PET-OMat-S (machine-learned potential) gives Ti$_{3}$Zn$_{2}$Ga (P4/mmm) an arithmetic mean of the Voigt and Reuss shear moduli of 44.76 GPa, a Hill-averaged Young's modulus of 117.9 GPa, an elastic stiffness constant C$_{11}$ of 133.2 GPa, an elastic stiffness constant C$_{12}$ of 90.88 GPa, an elastic stiffness constant C$_{13}$ of 94.56 GPa and an elastic stiffness constant C$_{33}$ of 137.3 GPa.
GGA-PBEsol predicts that AuCuInGaTe$_{3}$Se (P1) has an arithmetic mean of the Voigt and Reuss shear moduli of 20.51 GPa, a Hill-averaged Young's modulus of 54.77 GPa, a maximum zone-centre vibrational frequency of the computational cell of 217.9 1/cm, a mixing energy relative to AuCuInGaTe$_{4}$ and AuCuInGaSe$_{4}$ in the I-4 structure of 7.686 meV/atom, a Poisson's ratio from the Hill-averaged bulk and shear moduli of 0.335 and an isotropic aggregate V$_{P}$ of 3.511 km/s.
PET-OMat-S (machine-learned potential) gives Sr$_{4}$Ag$_{2}$N (I4/mmm) an arithmetic mean of the Voigt and Reuss shear moduli of 10.81 GPa, a Hill-averaged Young's modulus of 28.80 GPa, an elastic stiffness constant C$_{11}$ of 57.39 GPa, an elastic stiffness constant C$_{12}$ of 12.60 GPa, an elastic stiffness constant C$_{13}$ of 17.32 GPa and an elastic stiffness constant C$_{33}$ of 49.09 GPa.
MACE-MPA-0 (machine-learned potential) gives NbZrGe$_{2}$As$_{2}$ (P4mm) an arithmetic mean of the Voigt and Reuss shear moduli of 78.12 GPa, a Hill-averaged Young's modulus of 198.1 GPa, an elastic stiffness constant C$_{11}$ of 252.3 GPa, an elastic stiffness constant C$_{12}$ of 101.8 GPa, an elastic stiffness constant C$_{13}$ of 88.47 GPa and an elastic stiffness constant C$_{33}$ of 221.4 GPa.
MACE-MPA-0 (machine-learned potential) gives La3O2S (P-3m1) an arithmetic mean of the Voigt and Reuss shear moduli of 46.60 GPa, a Hill-averaged Young's modulus of 121.1 GPa, an elastic stiffness constant C$_{11}$ of 150.2 GPa, an elastic stiffness constant C$_{12}$ of 68.10 GPa, an elastic stiffness constant C$_{13}$ of 78.57 GPa and an elastic stiffness constant C$_{33}$ of 154.5 GPa.
GGA-PBEsol predicts that Al$_{3}$P$_{2}$Sb (Imm2) has an arithmetic mean of the Voigt and Reuss shear moduli of 38.83 GPa, a Hill-averaged Young's modulus of 99.04 GPa, a Poisson's ratio from the Hill-averaged bulk and shear moduli of 0.275, an empirical-model Hv of 5.863 GPa and an isotropic aggregate V$_{P}$ of 6.278 km/s.
SevenNet-0+D3(BJ) (machine-learned potential) gives Lu$_{3}$ScS$_{4}$F$_{4}$ (I4mm) an arithmetic mean of the Voigt and Reuss shear moduli of 48.20 GPa, a Hill-averaged Young's modulus of 126.8 GPa, a maximum zone-centre vibrational frequency of the computational cell of 393.4 1/cm, a mixing energy relative to ScSF and LuSF in the P4/nmm structure of -1.653 meV/atom, a Poisson's ratio from the Hill-averaged bulk and shear moduli of 0.316 and an isotropic aggregate V$_{P}$ of 4.953 km/s.
PET-OMat-S (machine-learned potential) gives SbCrF$_{6}$ (R-3) (remark: doubtful: it relaxed to a cell whose proportions differ from the given one's by over 8%) an arithmetic mean of the Voigt and Reuss shear moduli of 18.76 GPa, a Hill-averaged Young's modulus of 38.91 GPa, an elastic stiffness constant C$_{11}$ of 39.87 GPa, an elastic stiffness constant C$_{12}$ of -14.32 GPa, an elastic stiffness constant C$_{13}$ of 10.59 GPa and an elastic stiffness constant C$_{33}$ of 44.77 GPa.
SevenNet-0 (machine-learned potential) predicts that SrRhGe$_{2}$Si (I4mm) has an arithmetic mean of the Voigt and Reuss shear moduli of 17.42 GPa, a Hill-averaged Young's modulus of 49.10 GPa, an elastic stiffness constant C$_{11}$ of 104.0 GPa, an elastic stiffness constant C$_{12}$ of 70.94 GPa, an elastic stiffness constant C$_{13}$ of 88.54 GPa and an elastic stiffness constant C$_{33}$ of 132.2 GPa.
PET-OMAD-S (machine-learned potential) gives RbLuO$_{2}$ (P6$_{3}$/mmc) an arithmetic mean of the Voigt and Reuss shear moduli of 53.30 GPa, a Hill-averaged Young's modulus of 135.7 GPa, an elastic stiffness constant C$_{11}$ of 170.8 GPa, an elastic stiffness constant C$_{12}$ of 70.00 GPa, an elastic stiffness constant C$_{13}$ of 63.72 GPa and an elastic stiffness constant C$_{33}$ of 159.4 GPa.
PET-OMat-S (machine-learned potential) gives SrRh3Sn2 (P6mm) an arithmetic mean of the Voigt and Reuss shear moduli of 54.87 GPa, a Hill-averaged Young's modulus of 140.3 GPa, an elastic stiffness constant C$_{11}$ of 154.3 GPa, an elastic stiffness constant C$_{12}$ of 55.53 GPa, an elastic stiffness constant C$_{13}$ of 82.39 GPa and an elastic stiffness constant C$_{33}$ of 232.2 GPa.
SevenNet-l3i5 (machine-learned potential) gives InAl$_{4}$PAs$_{4}$ (R3m) an arithmetic mean of the Voigt and Reuss shear moduli of 29.84 GPa, a Hill-averaged Young's modulus of 77.25 GPa, an elastic stiffness constant C$_{11}$ of 108.1 GPa, an elastic stiffness constant C$_{12}$ of 42.05 GPa, an elastic stiffness constant C$_{13}$ of 36.79 GPa and an elastic stiffness constant C$_{33}$ of 116.5 GPa.
PET-OMat-S (machine-learned potential) gives MgLaZn (P-62m) an arithmetic mean of the Voigt and Reuss shear moduli of 14.81 GPa, a Hill-averaged Young's modulus of 39.64 GPa, an elastic stiffness constant C$_{11}$ of 54.20 GPa, an elastic stiffness constant C$_{12}$ of 27.45 GPa, an elastic stiffness constant C$_{13}$ of 38.02 GPa and an elastic stiffness constant C$_{33}$ of 56.66 GPa.
GFN1-xTB (tight binding) gives Pb3CaTe4 (Cmmm) an arithmetic mean of the Voigt and Reuss shear moduli of 46.88 GPa, a Hill-averaged Young's modulus of 119.0 GPa, a Poisson's ratio from the Hill-averaged bulk and shear moduli of 0.270, an isotropic aggregate V$_{P}$ of 4.197 km/s, a speed of sound (shear waves, polycrystal) of 2.357 km/s and a Debye temperature from elastic wave velocities of 254.7 K.
Stillinger-Weber (force field) predicts that CdZn3Te2S2 (Amm2) has an arithmetic mean of the Voigt and Reuss shear moduli of 31.53 GPa, a Hill-averaged Young's modulus of 83.22 GPa, a maximum zone-centre vibrational frequency of the computational cell of 419.8 1/cm, a mixing energy relative to CdZn$_{3}$S$_{4}$ and CdZn$_{3}$Te$_{4}$ in the Amm2 structure of 42.60 meV/atom, a Poisson's ratio from the Hill-averaged bulk and shear moduli of 0.320 and an isotropic aggregate V$_{P}$ of 4.800 km/s.
PET-MAD-S 1.6 (machine-learned potential) predicts that Si$_{2}$SeO$_{3}$ (C2) has an arithmetic mean of the Voigt and Reuss shear moduli of 30.75 GPa, a Hill-averaged Young's modulus of 69.14 GPa, a maximum zone-centre vibrational frequency of the computational cell of 1048 1/cm, a Poisson's ratio from the Hill-averaged bulk and shear moduli of 0.124, an isotropic aggregate V$_{P}$ of 4.997 km/s and a speed of sound (shear waves, polycrystal) of 3.274 km/s.
GGA-PBEsol gives HgZn$_{3}$Se$_{4}$ (P3m1) an arithmetic mean of the Voigt and Reuss shear moduli of 23.02 GPa, a Hill-averaged Young's modulus of 61.20 GPa, an elastic stiffness constant C$_{11}$ of 88.94 GPa, an elastic stiffness constant C$_{12}$ of 45.36 GPa and an elastic stiffness constant C$_{13}$ of 38.85 GPa.
rVV10 gives Hf$_{2}$Se$_{4}$IBr$_{3}$ (P1) an arithmetic mean of the Voigt and Reuss shear moduli of 12.33 GPa, a Hill-averaged Young's modulus of 31.65 GPa, a maximum zone-centre vibrational frequency of the computational cell of 288.8 1/cm, a mixing energy relative to HfSe$_{2}$I$_{2}$ and HfSe$_{2}$Br$_{2}$ in the C2/m structure of 5.886 meV/atom and a Poisson's ratio from the Hill-averaged bulk and shear moduli of 0.283.
r²SCAN gives HfZr2TiO8 (Cmmm) an arithmetic mean of the Voigt and Reuss shear moduli of 106.3 GPa, a Hill-averaged Young's modulus of 275.3 GPa, a Poisson's ratio from the Hill-averaged bulk and shear moduli of 0.294, an isotropic aggregate V$_{P}$ of 7.723 km/s and a speed of sound (shear waves, polycrystal) of 4.169 km/s.
PET-MAD-S 1.6 (machine-learned potential) gives CsRb$_{3}$Pt$_{2}$H$_{4}$ (Amm2) an arithmetic mean of the Voigt and Reuss shear moduli of 9.93 GPa, a Hill-averaged Young's modulus of 25.20 GPa, a maximum zone-centre vibrational frequency of the computational cell of 1985 1/cm, a Poisson's ratio from the Hill-averaged bulk and shear moduli of 0.270, an isotropic aggregate V$_{P}$ of 2.389 km/s and a speed of sound (shear waves, polycrystal) of 1.341 km/s.
GGA-PBEsol gives Ca$_{3}$Ga$_{2}$Sb$_{4}$ (C2/c) an arithmetic mean of the Voigt and Reuss shear moduli of 19.72 GPa, a Hill-averaged Young's modulus of 50.60 GPa, a Poisson's ratio from the Hill-averaged bulk and shear moduli of 0.283, an isotropic aggregate V$_{P}$ of 3.686 km/s, a speed of sound (shear waves, polycrystal) of 2.029 km/s and a Debye temperature from elastic wave velocities of 219.8 K.
GGA-PBEsol predicts that Hg$_{3}$ZnSTe$_{3}$ (R3m) has an arithmetic mean of the Voigt and Reuss shear moduli of 14.52 GPa, a Hill-averaged Young's modulus of 39.37 GPa, an elastic stiffness constant C$_{11}$ of 70.11 GPa, an elastic stiffness constant C$_{12}$ of 37.24 GPa, an elastic stiffness constant C$_{13}$ of 29.28 GPa and an elastic stiffness constant C$_{33}$ of 76.81 GPa.
GGA-PBEsol predicts that BaPbWO$_{6}$ (P312) has an arithmetic mean of the Voigt and Reuss shear moduli of 26.96 GPa, a Hill-averaged Young's modulus of 72.46 GPa, an elastic stiffness constant C$_{11}$ of 164.8 GPa, an elastic stiffness constant C$_{12}$ of 102.4 GPa and an elastic stiffness constant C$_{13}$ of 44.36 GPa.
PET-OMat-S+D3(BJ) (machine-learned potential) predicts that Li$_{2}$YScI$_{8}$ (C2/m) has an arithmetic mean of the Voigt and Reuss shear moduli of 7.60 GPa, a Hill-averaged Young's modulus of 19.58 GPa, a maximum zone-centre vibrational frequency of the computational cell of 273.5 1/cm, a mixing energy relative to LiYI$_{4}$ and LiScI$_{4}$ in the P2/m structure of 2.065 meV/atom and a Poisson's ratio from the Hill-averaged bulk and shear moduli of 0.288.
SevenNet-l3i5 (machine-learned potential) predicts that TaNb2Ti2N5 (P3m1) has an arithmetic mean of the Voigt and Reuss shear moduli of 149.0 GPa, a Hill-averaged Young's modulus of 378.5 GPa, an elastic stiffness constant C$_{11}$ of 495.5 GPa, an elastic stiffness constant C$_{12}$ of 212.5 GPa, an elastic stiffness constant C$_{13}$ of 86.49 GPa and an elastic stiffness constant C$_{33}$ of 714.4 GPa.
GGA-PBEsol predicts that Ga$_{3}$AlP$_{2}$Sb$_{2}$ (R3m) has an arithmetic mean of the Voigt and Reuss shear moduli of 34.59 GPa, a Hill-averaged Young's modulus of 87.72 GPa, an elastic stiffness constant C$_{11}$ of 110.7 GPa, an elastic stiffness constant C$_{12}$ of 41.73 GPa, an elastic stiffness constant C$_{13}$ of 32.69 GPa and an elastic stiffness constant C$_{33}$ of 131.8 GPa.
PET-MAD-S 1.6 (machine-learned potential) predicts that AgCuTl2Te4 (I-4) has an arithmetic mean of the Voigt and Reuss shear moduli of 13.73 GPa, a Hill-averaged Young's modulus of 37.21 GPa, an elastic stiffness constant C$_{11}$ of 52.74 GPa, an elastic stiffness constant C$_{12}$ of 36.85 GPa, an elastic stiffness constant C$_{13}$ of 38.62 GPa and an elastic stiffness constant C$_{33}$ of 52.26 GPa.
SevenNet-0 (machine-learned potential) gives FeCuZn$_{6}$ (P4/mmm) (remark: not the ground state) an arithmetic mean of the Voigt and Reuss shear moduli of 19.58 GPa, a Hill-averaged Young's modulus of 55.26 GPa, an elastic stiffness constant C$_{11}$ of 125.6 GPa, an elastic stiffness constant C$_{12}$ of 98.64 GPa, an elastic stiffness constant C$_{13}$ of 93.13 GPa and an elastic stiffness constant C$_{33}$ of 116.9 GPa.
GGA-PBEsol gives Sc$_{4}$LaBi$_{3}$O$_{12}$ (P1) an arithmetic mean of the Voigt and Reuss shear moduli of 62.35 GPa, a Hill-averaged Young's modulus of 157.8 GPa, a maximum zone-centre vibrational frequency of the computational cell of 670.9 1/cm, a mixing energy relative to ScBiO$_{3}$ and ScLaO$_{3}$ in the Cc structure of 4.443 meV/atom, a Poisson's ratio from the Hill-averaged bulk and shear moduli of 0.266 and an isotropic aggregate V$_{P}$ of 5.271 km/s.
PET-OMat-S (machine-learned potential) gives PbZn$_{3}$SSe$_{3}$ (Cm) an arithmetic mean of the Voigt and Reuss shear moduli of 10.21 GPa, a Hill-averaged Young's modulus of 27.95 GPa, a Poisson's ratio from the Hill-averaged bulk and shear moduli of 0.369, an isotropic aggregate V$_{P}$ of 3.011 km/s, a speed of sound (shear waves, polycrystal) of 1.370 km/s and a Debye temperature from elastic wave velocities of 155.9 K.
PET-OMAD-S (machine-learned potential) gives GaAl5PAs5 (P3m1) an arithmetic mean of the Voigt and Reuss shear moduli of 35.79 GPa, a Hill-averaged Young's modulus of 91.74 GPa, an elastic stiffness constant C$_{11}$ of 122.1 GPa, an elastic stiffness constant C$_{12}$ of 51.99 GPa, an elastic stiffness constant C$_{13}$ of 34.47 GPa and an elastic stiffness constant C$_{33}$ of 144.2 GPa.
PET-OMAD-S (machine-learned potential) predicts that cotunnite-type lead bromide (Pnma) (at 6 GPa) has an arithmetic mean of the Voigt and Reuss shear moduli of 15.10 GPa, a Hill-averaged Young's modulus of 41.80 GPa, a Poisson's ratio from the Hill-averaged bulk and shear moduli of 0.384, an isotropic aggregate V$_{P}$ of 3.180 km/s, a speed of sound (shear waves, polycrystal) of 1.378 km/s and a Debye temperature from elastic wave velocities of 157.3 K.